Calculated properties

Crystal & Space group & Theory & Result \\
\hline
Mg3HgTe4 & P-43m & r2SCAN & longitudinal wave speed c$_{L}$ in a polycrystal 3.444 km/s; polycrystalline shear wave velocity 1.693 km/s; Debye temperature from elastic constants 174.5 K \\
Ba$_{3}$O$_{3}$Sr & R3m, No. 160 & r2SCAN & polycrystalline shear wave velocity 1.588 km/s; Debye temperature from elastic constants 170.7 K \\